r2SCAN, initial state alone predicts that Cu2CdSiS4 in I-42m (element: S) has a mean initial-state S 2p3/2 core-level binding energy of 161.57 eV and a maximum S 2p3/2 BE difference between sites (initial-state estimate) of 0.00 eV. r2SCAN, initial state alone predicts that Cu2ZnSiS4 in Pmn21 (element: S) has a mean initial-state S 2p3/2 core-level binding energy of 161.76 eV and a maximum S 2p3/2 BE difference between sites (initial-state estimate) of 0.10 eV.